Crystal  Symmetry  Method  me* [mₑ]
AgBr2K  P4/nmm  r2SCAN  0.31